Simulation summary

Q: What does rev-vdW-DF2 give for the Rh_Co defect 1.9 Å beneath the Co/Si-terminated (110) surface of CoSi$_{2}$?
A: The height of Rh relative to the top atomic plane of the clean surface is -1.82 Å, the off-site displacement of Rh is 0.10 Å, the r(Rh–nearest Si) is 2.41 Å, the atoms-in-molecules (AIM) charge of rhodium is -1.58 e and the max. host atom displacement is 0.22 Å.

Task: estimate the rev-vdW-DF2 result for a substitutional rhodium impurity on a host site 2.3 Å below the stepped (321) face of molybdenum.
Answer: height of Rh relative to the top atomic plane of the clean surface -2.39 Å, off-site displacement of Rh 0.07 Å, r(Rh–nearest Mo) 2.66 Å, atoms-in-molecules (AIM) charge of rhodium -0.76 e and max. host atom displacement 0.12 Å

Task: estimate the rev-vdW-DF2 result for Rh_Ni in the outermost plane of the ferromagnetic Ni(100) surface.
Answer: height of Rh relative to the top atomic plane of the clean surface 0.14 Å, off-site displacement of Rh 0.14 Å, r(Rh–nearest Ni) 2.50 Å, atoms-in-molecules (AIM) charge of rhodium -0.22 e, ΔM$_{slab}$ 0.4 μ_B and max. host atom displacement 0.03 Å